Formula & Space group & Case & Method & Energy above hull after full Na removal [meV per atom] \\
\hline
NaNiF$_{3}$ (sodium nickel trifluoride) & Pnma, #62 & element: Na & r2SCAN meta-GGA & 17 \\
Na2Mn(SO4)F2 & C2/c & element: Na & r2SCAN meta-GGA & 24 \\